CHGNet 0.3.0 (machine-learned potential) predicts that BaPbNb2O6 [P4mm] has an atomic volume of 14 Å3/atom.
PBE gives ordered Ge0.5Si2Sn0.5C2 [Imm2] an atomic volume of 13 Å3/atom.